{"compound": "the reaction RuCl(CO)* → Ru(CO)* + Cl* on Al-terminated RuAl(100)", "method": "RPBE//rev-vdW-DF2", "activation energy from the adsorbed reactant [eV]": 0.27}
{"compound": "H2O(a) + I(a) → HI(a) + OH(a) on CoSi2(111) (Si-terminated)", "method": "r2SCAN+rVV10//rev-vdW-DF2", "remark": "not checked against measurements", "ΔE_rxn (species adsorbed separately) [eV]": 0.89}